Crystal & System & Method & Remark & Result \\
\hline
gaseous SnCl4(NH3) & name: amminetetrachlorotin & CCSD(T)//ωB97X-D3(BJ) & not checked against measurements & VIE 11.07 eV; IP_ad 10.10 eV; electron affinity (vertical) 0.87 eV; adiabatic electron affinity 2.01 eV; anion VDE 3.63 eV \\
gaseous RhOI2 & name: diiodooxorhodium & B2GP-PLYP-D3(BJ)//ωB97X-D3(BJ) & not checked against measurements; this method's vertical and adiabatic electronic energies are in an impossible order, so at least one is poor & VIE 8.99 eV; adiabatic ionisation energy to the rearranged cation 9.85 eV \\
gaseous SbH(NEtMe)2 & name: bis(ethylmethylamido)hydridoantimony & ωB97M-V//ωB97X-D3(BJ) & not checked against measurements & VIE 7.63 eV; IP_ad 7.12 eV \\
gaseous CoCp(thf) & name: (cyclopentadienyl)(tetrahydrofuran)cobalt & ωB97M-V//ωB97X-D3(BJ) & not checked against measurements & VIE 5.56 eV; IP_ad 5.49 eV \\
gaseous Sn(MeCp)2 & name: bis(methylcyclopentadienyl)tin & B2GP-PLYP-D3(BJ)//ωB97X-D3(BJ) & not checked against measurements & VIE 7.52 eV; adiabatic ionisation energy to the rearranged cation 7.01 eV; AEA (anion rearranges) 0.26 eV; vertical electron detachment energy of the rearranged anion 1.36 eV \\
gaseous ScH(OiPr)2 & name: hydridodiisopropoxoscandium & PBE0-D3(BJ)//ωB97X-D3(BJ) & not checked against measurements & VIE 8.83 eV; adiabatic ionisation energy to the rearranged cation 7.20 eV; electron affinity (vertical) 0.28 eV; adiabatic electron affinity 0.50 eV; anion VDE 0.68 eV \\
gaseous SeCl(NiPr2) & name: chloro(diisopropylamido)selenium & B2GP-PLYP-D3(BJ)//ωB97X-D3(BJ) & not checked against measurements & VIE 8.37 eV; AEA (anion consists of loosely bound fragments) 1.82 eV; anion vertical detachment energy (anion consists of loosely bound fragments) 4.21 eV \\
gaseous Ni(CO)3(PH3) & name: tricarbonyl(phosphine)nickel & CCSD(T)//ωB97X-D3(BJ) & not checked against measurements; a large triples correction & VIE 8.35 eV; IP_ad 8.01 eV \\
gaseous BH(tBu)2 & name: bis(tert-butyl)borane & r2SCAN-D4//ωB97X-D3(BJ) & this method's mean absolute error is over its lab check's limit & VIE 8.95 eV \\
gaseous Y(iPr-fmd)3 & name: tris(N,N'-diisopropylformamidinato)yttrium & r2SCAN-D4//ωB97X-D3(BJ) & not checked against measurements & VIE 6.54 eV; IP_ad 6.57 eV \\
gaseous Zr(CF3)(OMe)3 & name: trimethoxo(trifluoromethyl)zirconium & ωB97M-V//ωB97X-D3(BJ) & not checked against measurements; probably too low, as the hole spreads too widely & VIE 9.97 eV \\
gaseous CoCp(C2Me2) & name: (2-butyne)(cyclopentadienyl)cobalt & B2GP-PLYP-D3(BJ)//ωB97X-D3(BJ) & not checked against measurements; a ground state's spin is unsure; spin-contaminated & VIE 7.09 eV; IP_ad 6.49 eV; electron affinity (vertical) 0.86 eV; adiabatic electron affinity 1.29 eV \\
gaseous Mo(NtBu)Me & name: (tert-butylimido)(methyl)molybdenum & CCSD(T)//ωB97X-D3(BJ) & not checked against measurements & VIE 7.29 eV; IP_ad 6.33 eV; electron affinity (vertical) 0.86 eV; adiabatic electron affinity 0.97 eV; anion VDE 0.94 eV \\
gaseous Ti(NMe2)3(O2CH) & name: tris(dimethylamido)(formato)titanium & r2SCAN-D4//ωB97X-D3(BJ) & not checked against measurements & VIE 7.39 eV; IP_ad 6.66 eV; adiabatic electron affinity 0.46 eV; anion VDE 0.88 eV \\
gaseous NbCl5(thf) & name: pentachloro(tetrahydrofuran)niobium & B2GP-PLYP-D3(BJ)//ωB97X-D3(BJ) & not checked against measurements & VIE 10.29 eV; IP_ad 9.35 eV; electron affinity (vertical) 2.31 eV; adiabatic electron affinity 2.69 eV; anion VDE 2.87 eV \\
gaseous Cr(CO)5(PF3) & name: pentacarbonyl(trifluorophosphine)chromium & PBE0-D3(BJ)//ωB97X-D3(BJ) & not checked against measurements; the double hybrid and the other functionals disagree & VIE 8.71 eV; IP_ad 8.29 eV \\